* HCl-covered Si(111)-(2×2) adatom–rest-atom reconstruction (5.9 HCl per nm², starting from the bare surface), 1.53 nm² cell: r2SCAN+rVV10 (remark: a rebuilt layer, which a real surface needn't reach; from a provisional projection) mean ICOHP for Cl-Si pairs where the added Cl binds to 1 Si -7.27 eV, mean ICOBI per Cl–Si bond, added Cl with 1 Si neighbors 0.89